DFT results

| formula | case | method | remark | yttrium-89 principal hyperfine coupling closest to zero [MHz] | intermediate-magnitude principal component of A(⁸⁹Y) [MHz] | largest-magnitude principal component of A(⁸⁹Y) [MHz] |
|---|---|---|---|---|---|---|
| m-zirconia | nearest-neighbor $\mathrm{N_{O}}$–$\mathrm{Y_{Zr}}$ pair, charge -1, spin 1/2, on the O site with 4 Zr at a mean 2.21 Å, about C1 symmetry, nucleus: Y with 6 O at 2.15 to 2.34 Å and 1 N at 2.46 Å, part of the defect, 2.46 Å from the atom with the most spin | HSE06 hybrid DFT | this charge is never the stable one; the isotropic part lacks core polarization | -9.95 | -10.0 | -26.7 |
| C-type yttrium oxide | nearest-neighbor $\mathrm{Si_{Y}}$–$\mathrm{V_{Y}}$ pair, charge -1, spin 1/2, on the Y site with 6 O at a mean 2.28 Å and the Y site with 6 O at a mean 2.28 Å, about C1 symmetry, nucleus: Y with 6 O at 2.20 to 2.55 Å, 2.21 Å from the atom with the most spin | HSE06 hybrid DFT | this charge is never the stable one; the isotropic part lacks core polarization | 7.69 | 8.49 | 8.76 |